Computed values

K3YSb2O6 in P-3m1, trigonal | r2SCAN + SOC | valence spin splitting: 0.00 meV | valence spin splitting coefficient α: 0.00 eV Å | conduction spin splitting: 0.00 meV | conduction spin splitting coefficient α: 0.00 eV Å
C3H12BN in P21/c | r2SCAN + SOC | valence spin splitting: 0.00 meV | valence spin splitting coefficient α: 0.00 eV Å | conduction spin splitting: 0.00 meV | conduction spin splitting coefficient α: 0.00 eV Å
ordered ZrPtSn0.5Ge0.5 in Pm, monoclinic | r2SCAN + SOC | valence spin splitting: 0.00 meV | valence spin splitting coefficient α: 0.05 eV Å | conduction spin splitting: 16 meV | conduction spin splitting coefficient α: 0.28 eV Å
SrZnOTe in P63mc, hexagonal | r2SCAN + SOC | valence spin splitting: 0.00 meV | conduction spin splitting: 0.00 meV | conduction spin splitting coefficient α: 0.24 eV Å
CaSe2O6 in P21/c, monoclinic | r2SCAN + SOC | valence spin splitting: 0.00 meV | valence spin splitting coefficient α: 0.00 eV Å | conduction spin splitting: 0.00 meV | conduction spin splitting coefficient α: 0.00 eV Å
BaAgAuTe2 in Cmme, orthorhombic | r2SCAN + SOC | valence spin splitting: 0.00 meV | valence spin splitting coefficient α: 0.00 eV Å | conduction spin splitting: 0.00 meV | conduction spin splitting coefficient α: 0.00 eV Å
C10H11ClO4S in P21, monoclinic | r2SCAN + SOC | valence spin splitting: 1 meV | conduction spin splitting: 0.00 meV
C7H7BrO2 in P21, monoclinic | r2SCAN + SOC | valence spin splitting: 0.00 meV | conduction spin splitting: 5 meV
SrGe2S5 in Fd-3m, cubic | r2SCAN + SOC | valence spin splitting: 0.00 meV | valence spin splitting coefficient α: 0.00 eV Å | conduction spin splitting: 0.00 meV | conduction spin splitting coefficient α: 0.00 eV Å
SnSeS in P63mc, hexagonal | r2SCAN + SOC | valence spin splitting: 0.00 meV | conduction spin splitting: 0.00 meV | conduction spin splitting coefficient α: 0.14 eV Å
Li3IBr2 in Imm2, orthorhombic | r2SCAN + SOC | valence spin splitting: 0.00 meV | conduction spin splitting: 0.00 meV
KNa2Ag3Cl6 in C2/m, monoclinic | r2SCAN + SOC | valence spin splitting: 0.00 meV | valence spin splitting coefficient α: 0.00 eV Å | conduction spin splitting: 0.00 meV | conduction spin splitting coefficient α: 0.00 eV Å
ordered Rb0.5K0.5LiS in P4mm, tetragonal | r2SCAN + SOC | valence spin splitting: 0.00 meV | conduction spin splitting: 0.00 meV
InS in R3m | r2SCAN + SOC | valence spin splitting: 0.00 meV | conduction spin splitting: 0.00 meV
C13H11NOS in P21 | r2SCAN + SOC | valence spin splitting: 0.00 meV | conduction spin splitting: 0.00 meV
LiHf2N3 in Cmcm | r2SCAN + SOC | valence spin splitting: 0.00 meV | valence spin splitting coefficient α: 0.00 eV Å | conduction spin splitting: 0.00 meV | conduction spin splitting coefficient α: 0.00 eV Å